First-principles data

Cu2ZnSnS4 [I-42m] (-1.5% uniaxial strain along [100]) was studied in GGA-PBEsol, where its ΔE vs. the undeformed cell equals 0.666 meV/atom and its uniaxial stress σ (positive in tension) equals -0.731 GPa.

La4GaPS2 [P2/m] was studied in LDA, where its density of states N(E) averaged over approximately E$_{F}$ ± 0.2 eV equals 0.391 states/eV per atom.

Within r²SCAN, V4MoAl [P4/mmm] is found to have a cell parameter a of 3.076 Å, a lattice parameter c of 8.812 Å, a density of 6.506 g cm⁻³ and a ⟨d$_{NN}$⟩ of 2.588 Å.

Within optB86b-vdW, NaAuO2 [C2/m] is found to have an atomic volume of 13.5 Å³ per atom.

Y2ScRh3 [P4/mmm] was studied in HSE, where its computed band gap equals 0.00 eV.

CsNaLiP [R3m] was studied in GGA-PBEsol, where its elastic stiffness constant C$_{44}$ equals 2.16 GPa and its polycrystalline Poisson's ratio ν (Hill average) equals 0.303.

Ti$_{3}$In$_{2}$ [R$\bar{3}$m] was studied in r²SCAN (remark: doubtful), where its density equals 6.546 g cm⁻³, its ⟨d$_{NN}$⟩ equals 2.870 Å, its cell parameter a equals 4.681 Å, its lattice parameter c equals 14.96 Å and its average distance from the In site to its 14 nearest neighbors equals 3.106 Å.

Within PET-MAD-S 1.6 (machine-learned potential), ordered PtSi$_{0.75}$Ge$_{0.25}$ [Pm] (uniaxially strained by -1% along [001]) (remark: without LO-TO splitting) is found to have an ω$_{max}$(Γ) of 379 1/cm.

Within PET-MAD-S 1.6+D3(BJ) (machine-learned potential), PdO$_{2}$ [P$\bar{3}$m1] is found to have an elastic stiffness constant C$_{44}$ of 25.44 GPa and a polycrystalline Poisson's ratio ν (Hill average) of 0.243.

CoNiSn$_{4}$ [R$\bar{3}$m] was studied in PET-OMat-S (machine-learned potential), where its atomic volume equals 20.1 Å³ per atom.

Within HISS, ordered Mg$_{0.8}$Zn$_{0.2}$S$_{0.4}$Se$_{0.6}$ [Imm2] (+0.75% equibiaxial strain in (001)) is found to have a computed band gap of 4.08 eV.

Zr$_{3}$SnO$_{8}$ [P$\bar{4}$3m] was studied in HSE12s+SOC, where its computed minimum vertical band gap equals 6.223 eV.